Computed values

formula	space group	system	method	result	measured
orthorhombic Cu₂ZnIn₂S₅	C222₁	-	r2SCAN meta-GGA	ρ 4.63 g/cm3; signed distance to the hull of all other phases (positive above) 3 meV atom⁻¹; E_coh 3.59 eV/atom	-
BaAl2Sb2O7	R32	-	r2SCAN+rVV10	ρ 4.46 g/cm3; signed distance to the hull of all other phases (positive above) 28 meV atom⁻¹; E_coh 5.51 eV/atom	-
trigonal Ba₂TeF₂	P-3m1	-	r2SCAN meta-GGA	ρ 5.04 g/cm3; signed distance to the hull of all other phases (positive above) 85 meV atom⁻¹; E_coh 4.90 eV/atom	-
orthorhombic vanadium oxymonochloride	Pmmn	-	r2SCAN+U+rVV10	ρ 3.46 g/cm3; signed distance to the hull of all other phases (positive above) -27 meV atom⁻¹	density = 3.45 g/cm³ (X-ray density)
tetragonal SrAg₆Si₂	P4/mmm	-	r2SCAN meta-GGA	ρ 7.69 g/cm3; signed distance to the hull of all other phases (positive above) 27 meV atom⁻¹; E_coh 3.30 eV/atom; Fermi-level density of states 0.27 per eV per atom	-
MnP-type chromium(III) phosphide	-	NM calculation	r2SCAN meta-GGA	ρ 5.76 g/cm3; E_coh 3.87 eV/atom; Fermi-level density of states 0.654 per eV per atom	CrP (Pnma): density = 5.49 g/cm³ (X-ray)
triclinic K₅Na₃Ta₅Nb₃O₂₄	P1	-	r2SCAN meta-GGA	ρ 6.02 g/cm3; signed distance to the hull of all other phases (positive above) 12 meV atom⁻¹; E_coh 6.22 eV/atom	-
Y4Co3Cu	Pmm2	-	DFT (PBEsol)	ρ 6.27 g/cm3; signed distance to the hull of all other phases (positive above) 29 meV atom⁻¹; Fermi-level density of states 1.03 per eV per atom	-